First-principles data

| formula | space group | case | theory | remark | result |
|---|---|---|---|---|---|
| clean Si(100)-p(2×2) with buckled dimers | - | F atom (bonded to Si of the surface; F-surface Si 1.60 Å) of reacted NF3 (split into N (on Si) and 3 × F (on Si)), coverage 0.85 × 10¹⁴ cm⁻² | HSE06 ΔSCF on r2SCAN+rVV10 geometries | other products may be lower | F 1s XPS peak position on a binding-energy scale zeroed at the adsorbate-free surface's vacuum level and calibrated with one measured line 690.34 eV |
| gaseous FeCp2 | - | name: bis(cyclopentadienyl)iron | ωB97M-V//ωB97X-D3(BJ) | - | cation energy change on optimisation from the neutral molecule's geometry -0.11 eV |
| rearranged OH-terminated amorphous InGaZnO₄ with 1.7 OH/nm² replaced by F | - | 1.16 nm² supercell | HSE06//r2SCAN+rVV10 | one patch of a glass that a learned potential made | ΔE_vac vs. the unmodified surface (referenced to the potential deep in the slab) 0.55 eV |
| pristine Ru(0001) | - | reaction [C2H5O]* + Ru(dmbd)(CO)3 → [C2H5O]Ru(dmbd)(CO)2* + CO (Ru(dmbd)(CO)3 = tricarbonyl(2,3-dimethylbutadiene)ruthenium) at a full inhibitor layer of ethanol (bound by EtOH → C2H5O* + ½ H2; 5.7 per nm²), 1.57 nm² surface unit cell, gas-phase pressure of 10 Pa | transition-state theory on r2SCAN+rVV10 | not checked against measurements; a spectator ligand has slipped on or left its metal; an unconfirmed saddle; with estimated vibrations | log10 of the prefactor of the reaction from the adsorbed state in s⁻¹ at 250 °C 11.7; log10 of the rate constant from the adsorbed state in s⁻¹ at 250 °C -6.4 |
| gas-phase reaction SnCl3(NiPr2) → SnHCl3 + iPrN=CMe2 | - | - | CCSD(T)//PBE0-D3(BJ) | not checked against measurements | enthalpy change of the reaction at 298 K 82.2 kJ mol⁻¹ |
| wurtzite aluminum nitride | - | lithium replacing aluminum, charge state -2, free-carrier scattering neglected, defect concentration 1 × 10²⁰ cm⁻³, directionally averaged | r2SCAN + T-matrix and Boltzmann transport | this method missed its lab check on dopants that give free carriers; the defect's scattering is probably a little low | lattice thermal conductivity (T = 300 K, boundary mean free path Λb = 20 nm) 30.8 W/(m·K); lattice thermal conductivity (T = 300 K, boundary mean free path Λb = 100 nm) 71.7 W/(m·K); lattice thermal conductivity (T = 300 K, boundary mean free path Λb = 1000 nm) 139 W/(m·K) |
| SiMe3(NMe2) adsorbed on bare cubic TaN(100), distorted | - | non-dissociative adsorption, θ = 0.65 nm⁻² | r2SCAN+rVV10 | the thin slab distorts; the surface is metastable, as it has a lower form; at best metastable, as a reacted form is lower in r2SCAN+rVV10 | net atoms-in-molecules (Bader) charge on the adsorbate -0.03 e; Φ(with adsorbate) − Φ(without adsorbate) -0.86 eV |
| bare Mo(110) | - | reaction [C4H9S]* + MoOCl4 → Cl* + [C4H9S]MoOCl3* at a full inhibitor layer of butanethiol (bound by BuSH → C4H9S* + ½ H2; 5.9 per nm²), 1.54 nm² cell, gas at 10 Pa | transition-state theory on optB88-vdW//r2SCAN+rVV10 | not checked against measurements; each molecule is taken to wait as the bound ion; from a constrained structure, not a true saddle; the adsorbed precursor is ionized, so this holds only at about one per cell; the top may be a constrained point on the way into the layer; with estimated vibrations | log10 of the net rate per site in s⁻¹ at 250 °C, ignoring competing reactions -9.6; log10 of the net rate per site in s⁻¹ at 400 °C, ignoring competing reactions -5.0; log10 of the net rate per site in s⁻¹ at 550 °C, ignoring competing reactions -4.7 |
| Pca2_1 HfO₂:(Al,Ce) with 12.5% Al and 6.25% Ce on the cation sublattice and 3.12% charge-compensating V_O on the O sublattice | - | fully relaxed, single Hf₂₆Al₄Ce₂O₆₂ SQS | r2SCAN+rVV10 | not checked against measurements | orientationally averaged ε∞ 4.71 |
| isolated Rh atom on substrate-free 1H-MoTe₂ single layer with a through-thickness Te divacancy, one Te atom missing from each face at the same lateral site | - | - | r2SCAN+rVV10 | not checked against measurements; leaving the opening costs more | cross-layer diffusion barrier from the global-minimum site 0.50 eV |
| transition state for protolytic elimination of HCl from NbCl₅ + CH₃CH(CH₃)OH to form Nb(CH₃CH(CH₃)O)Cl₄ in the gas phase | - | reaction path with 2S+1 = 1 | ωB97X-D3(BJ) | - | incipient H–Cl bond distance 1.45 Å; Mayer bond order (MBO) of the H–Cl bond being formed 0.64 |
| amorphous Ta2O5 with 4.7 OH per nm² | - | reaction [C6H6N]* + MoO2Cl2 → Cl* + [C6H6N]MoO2Cl at a full inhibitor layer of aniline (bound by aniline + OH* → C6H6N* + H2O; 3.9 per nm²), less one molecule per cell,, 1.27 nm² cell | HSE06-D3(BJ)//r2SCAN+rVV10 | not checked against measurements; one patch of a glass that a learned potential made; the slab has a lower form | transition-state energy relative to the separated reactants -0.14 eV; activation barrier from the adsorbed state 0.62 eV; overall reaction energy, separated reactants to separated products 0.38 eV |
| alpha-quartz silicon dioxide | No. 154 | gallium–nitrogen defect pair (Ga_Si–N_O), charge +1, spin 1/2, about C1 symmetry, nucleus: Ga with 3 O at 1.74 to 2.06 Å and 1 N at 1.95 Å, part of the defect, 1.95 Å from the atom with the most spin | r2SCAN on HSE06 geometries | - | ⁶⁹Ga quadrupole coupling constant -56.4 MHz; net unpaired spin inside the atomic Voronoi polyhedron -0.006 electrons |
| reaction Si(SiH₃)₂(OH)-SiH₃ + H₂F₃⁻ (Si-Si cleavage, aqueous, Si cluster model) | - | 3 additional explicit water molecules, 1 M etchant, associative mechanism | PBE0-D3(BJ)/SMD//B3LYP-D4 | this method missed its lab check; the change with temperature is unreliable | log10 of the per-bond transition state theory rate in s⁻¹ at 80 °C in 1 M etchant -1.0 |
| a stack of monoclinic HfO2(001) between TiN(111) electrodes | - | interface 2 | LAK | one small model of the interface; the same calculation in HSE06 failed its lab check | ΦBn = EC(oxide) − EF(metal) 1.05 eV |
| XeF₂/Cu₂O(111), clean surface | - | coverage 0.81 per nm², reacted: split into Xe (on Cu) and 2 × F (on Cu), 2 Xe-F bonds opened | RPBE-D3//r2SCAN+rVV10 | not checked against measurements; the gap nearly closes, so it's sensitive to the cell and method; distant slab atoms move, so it may depend on the cell's size; the surface is metastable, as it has a lower form | reactive chemisorption energy, gas-phase reference (negative = exothermic) -4.55 eV |
| bare W(110) | - | ordered monolayer of the sulfonic acid C12H26O3S (R-SO3H → RSO3* + ½ H2, R = dodecyl) | optB88-vdW on rev-vdW-DF2 geometries | not checked against measurements; a small difference, which magnifies errors | differential reaction energy per molecule from 3.54 to 4.04 molecules/nm² (negative = favorable) -4.4 eV; differential reaction energy per molecule from 4.04 to 4.72 molecules/nm² (negative = favorable) -4.5 eV |
| reaction chain-C6* → CCCCC* + C* on Ru/Si-terminated CsCl-type RuSi(110) | - | chain-C6: a chain of bare carbon atoms | RPBE//rev-vdW-DF2 | not checked against measurements | reaction energy at infinite separation of the adsorbed species 0.83 eV |
| PZT 50/50 (Pb₂ZrTiO₆) | No. 160 | carbon at an interstitial site | r2SCAN with HSE06 band edges | a lower state may be missing | zero-phonon line energy E_ZPL for capture of a hole by the defect with charge -2 2.53 eV; lattice relaxation energy for hole capture by the -2 charge state 0.77 eV; average phonon energy for hole capture in charge state -2 60 meV; classical hole capture barrier (q = -2) 1.01 eV; PL FWHM (300 K, hole capture, initial charge -2) 0.56 eV |
| β-Si₃N₄(0001) surface terminated with 6.0 NH₂ and 6.0 NH per nm² | - | band of the rock of NH2 bonded to Si (the higher in wavenumber of 2 such; 5 modes per cell) at the reacting site after the step N-MoF5* + N2H4 → N-MoF4(NHNH2)* + HF (earlier: MoF6 binds at N-H and loses F as HF; one surface proton had also moved), 1.5 nm² surface cell | r2SCAN+rVV10 | such values missed their lab check in r2SCAN+rVV10; the product may have lower forms; less sure, as it couples to atoms that were held | harmonic wavenumber of the lowest mode in the band 849 cm^-1; highest harmonic frequency in the band 896 cm^-1 |
| Ge(001)-2×1 with adsorbed H on all spectator sites | - | band of the antisymmetric deformation of GeH3 bonded to Ge (2 modes per cell) at the reacting site before the step GeH3* → GeH* + H2(g) (at the two atoms of one dimer (Ge-GeH3 and Ge-H)), 2.6 nm² surface cell | r2SCAN+rVV10 | - | intensity-weighted band center in the harmonic approximation 877 cm^-1; harmonic frequency of the deuterated isotopologue (D replacing H) 623 cm^-1 |
| isolated neutral Cd–Sn diatomic system | - | lowest state found, impact parameter b = 0, vs. Ecm | scalar-relativistic r2SCAN | not checked against measurements | distance of closest approach r0 at E = 1000 eV 0.721 Å; distance of closest approach r0 at E = 3000 eV 0.521 Å |
| the gas-phase reaction InF3(py) → InF3 + pyridine | - | py: pyridine | CCSD(T)//PBE0-D3(BJ) | - | enthalpy of bond dissociation at 298 K 156.2 kJ mol⁻¹ |
| amorphous indium gallium zinc oxide with an atomic ratio of In:Ga:Zn = 1:1:2 | - | In atom (neighbours O at 2.08, 2.10, 2.12 and 2.12 Å; H at 1.82 Å; nearest metal In at 3.08 Å; 1.82 Å from the defect) at interstitial H (charge -1; as H on metal; nearest metals In at 1.8 Å, In at 1.9 Å, Zn at 2.2 Å, Zn at 2.9 Å and Zn at 3.2 Å) | r2SCAN ΔSCF | not checked against measurements; a learned potential made the glass; usually not the lowest form at this charge; includes a lasting rearrangement of the glass; without the cell's charged background, about 0.2 eV higher per unit of positive charge | In 3d core-level shift (CLS) from the mean In binding energy in the pristine film -0.45 eV |
| cyclo[C(CH2CH3)(SiCl2)CHCHCHCH] adsorbed on Ni/Si-terminated NiSi(111) | - | - | rev-vdW-DF2 | - | smallest bond length between Si of the adsorbate and Ni of the surface 2.19 Å; smallest bond length between Cl of the adsorbate and Si of the surface 2.31 Å; smallest bond length between C of the adsorbate and Si of the surface 1.96 Å; maximum C-C bond length within the adsorbate 1.58 Å; intra-adsorbate C–Si bond length 1.93 Å; maximum Si-Cl bond length within the adsorbate 2.38 Å |
| clean TiN(100) surface after uptake of 5.6 O atoms/nm² | - | reaction O(g) → O(surface), 0.71 nm² supercell | rev-vdW-DF2//r2SCAN+rVV10 | not checked against measurements; a rebuilt layer, which a real surface needn't reach | ΔEr averaged over coverage from 0 to this value -6.21 eV |
| amorphous indium-gallium oxide (1:1 In:Ga) | - | 14 non-hydroxyl O atoms (those within 4 Å of the defect) at interstitial H (charge +1; as a hydroxyl; nearest metals Ga at 2.5 Å, Ga at 2.7 Å, In at 2.7 Å, In at 2.7 Å and Ga at 2.8 Å) | r²SCAN | not checked against measurements; a learned potential made the glass; without the cell's charged background, about 0.2 eV higher per unit of positive charge | initial-state ⟨EB(defect) − EB(no defect)⟩ for the O 1s level of the same atoms 0.13 eV |
| LaF₃ bulk | P-3c1 | etch reaction LaF3(s) + 3 H2(g) → LaH3(g) + 3 HF(g) | rev-vdW-DF2//r2SCAN+rVV10 | only r2SCAN+rVV10 has a lab check's verdict | overall reaction energy, normalized per atom removed 11.59 eV |
| wurtzite AlN doped with 27.1% Sc on the cation sites | - | (0001)-oriented film at +1% biaxial strain, single Al₃₅Sc₁₃N₄₈ special quasirandom structure | r2SCAN+rVV10 | - | volume per cation 22.79 Å^3; lattice parameter ratio c/a 1.518; mean wurtzite internal parameter u 0.3963; average in-plane normal stress, (σ1 + σ2)/2, tension positive 3.2 GPa |
| a free-standing (11-20) film of 6 cation layers cut from α (corundum, R-3c) Al2O3 | - | indexed on a 4.8 × 4.8 × 13.0 Å cell, in-plane lattice relaxed, with areas as cut, bare | r2SCAN+rVV10 | not checked against measurements | average bond length in cation layer 1 from the surface (averaged over both surfaces) 1.846 Å; average bond length in cation layer 2 from the surface (averaged over both surfaces) 1.894 Å; average bond length in cation layer 3 from the surface (averaged over both surfaces) 1.894 Å |
| bare Rh(111) surface | - | surface Rh atom (bonded to 9 Rh, and to Ga of the adsorbate; level with the adsorbate-free surface's top heavy atom; one of 2 alike) beside reacted GaEt3 (split into C2H5Ga (on Rh) and 2 × C2H5 (on Rh)), coverage 1.01 × 10¹⁴ cm⁻² | RPBE ΔSCF on r2SCAN+rVV10 geometries | its lab check passed, but had no case like this; other products may be lower | Rh 3d5/2 core-level binding energy relative to EF (calibrated against one experimental peak) 306.86 eV; ΔBE(Rh 3d5/2) vs. the substrate peak -0.36 eV |
| cobalt at the Σ3 (112)[11̄0] symmetric tilt grain boundary in fcc copper | - | Γ = 1/0.63 atoms/nm² | r²SCAN | only its sign was checked against measurements | solute-induced change in the work of separation per solute atom in the Rice-Wang model, lowest-energy site on either fracture surface (negative = embrittling) 0.00 eV; work of separation with solute minus that without, per area (solute at the most stable site of either fracture surface) 0.00 J/m2 |